First-principles data

compound; space group; theory; modulus of rigidity [GPa]; E-modulus [GPa]
Sc2ZrTaOs4; P4/mmm, No. 123; r2SCAN; 116; 297